r²SCAN+rVV10 gives Cl4CuZn (P-1) a conduction-band effective mass of 8.40 m0.
r²SCAN gives LiNbO3 (Amm2) a convex hull distance ΔE_hull of 81 meV/atom, an atomization energy per atom of 6.02 eV per atom and a mass density of 4.10 g/cm3. As measured, LiNbO3 (trigonal, R3c) has a density of 4.64 g/cm³ (X-ray density).
r²SCAN predicts that B5Ir6Y (C2/m) has an elastic tensor component C11 of 323 GPa, an elastic tensor component C12 of 183 GPa, an elastic tensor component C13 of 196 GPa, an elastic tensor component C22 of 410 GPa, an elastic tensor component C23 of 108 GPa and an elastic tensor component C33 of 462 GPa.
r²SCAN gives CaLa2Mg5 (I4/mmm) a bulk modulus B of 32 GPa.
r²SCAN+U predicts that Ba2CuMoO6 (C2) has a net magnetization of 0.00 μB/atom.
r²SCAN shifted to the HSE06 gap gives CrH6KLi2 (Pnnm) a refractive index at 589 nm for light polarized along a of 1.97, a nb(589 nm) of 1.90 and a real part of the refractive index for E ∥ c at 589 nm of 1.87.
r²SCAN+rVV10 gives AgTcCl4 (P-1) a net magnetization of 0.00 μB/atom.
r²SCAN gives AgGd2Si3 (Imm2) a mean Bader atomic volume of gadolinium of 18.1 Å³, a mean Bader atomic volume of silver of 22.9 Å³ and a mean Bader atomic volume of silicon of 20.8 Å³.
r²SCAN predicts that Ta4Ru5Zn (P4/mmm) has an elastic tensor component C11 of 295 GPa, an elastic tensor component C12 of 236 GPa, an elastic tensor component C13 of 200 GPa, an elastic tensor component C33 of 342 GPa, an elastic tensor component C44 of 94.9 GPa and an elastic tensor component C66 of 115 GPa.
HSE gives MnN2Ti (Pnma) a calculated E_gap of 0.00 eV.
r²SCAN+U gives Mn3O4 (C2/m) a mn* at 18° to the bc-plane normal of 1.6 m0, an electron mass 18° off the c-axis of 1.9 m0 and a me* along b of 2.2 m0.
r²SCAN gives CoPd6Zn (P4/mmm) a bulk modulus B of 173 GPa.